{"compound": "AlMoB MAB phase", "system": "neutral molybdenum vacancy defect (Vac_Mo), 30-atom cell, from the pure elements", "method": "PET-OMAD-S (machine-learned potential)", "E_f [eV]": 2.5}
{"compound": "tetragonal Ir3V(100) slab", "space_group": "I4/mmm", "system": "7.6 Å film", "method": "r2SCAN", "remark": "doubtful: it includes the strain energy of another functional's geometry", "surface energy [J m⁻²]": 3.3}